First-principles data

orthorhombic AuKRbP (space group Ama2, orthorhombic) by DFT (r2SCAN) → E_form -0.6 eV atom⁻¹